BiSc(BO3)2 [R-3]; r2SCAN+rVV10; bulk modulus B 155 GPa
cubic CdCr4Se8 [F-43m]; r2SCAN; bulk modulus B 51 GPa
orthorhombic Ca3Ga3Al [Imm2]; r2SCAN; bulk modulus B 36 GPa
Mg3ZnTe4 [I-42m]; r2SCAN; bulk modulus B 40 GPa
Zn2NI [Pnma]; r2SCAN; bulk modulus B 64 GPa
tetragonal Sc2BiO [P4/nmm]; r2SCAN; bulk modulus B 94 GPa
monoclinic Ca2Ga2GeO7 [P2_1]; r2SCAN; bulk modulus B 94 GPa
monoclinic Sr2FeUO6 [P2_1/c]; r2SCAN+U; bulk modulus B 148 GPa
B33 ZrNi; r2SCAN; bulk modulus B 147 GPa
orthorhombic RbGdZnO3 [Cmcm]; r2SCAN; bulk modulus B 52 GPa
orthorhombic Hf3MoZn2 [Cmmm]; r2SCAN; bulk modulus B 130 GPa
orthorhombic Cu3SbSe3 [P2_12_12_1]; r2SCAN+rVV10; bulk modulus B 43 GPa
cubic PdCu7 [Fm-3m]; r2SCAN; bulk modulus B 166 GPa
orthorhombic Zn4Ge2O7(O3) [Imm2]; r2SCAN; bulk modulus B 92 GPa
C15 HfNi2 [Fd-3m]; r2SCAN; bulk modulus B 195 GPa
orthorhombic Sc4GaS2 [Cmcm]; r2SCAN; bulk modulus B 90 GPa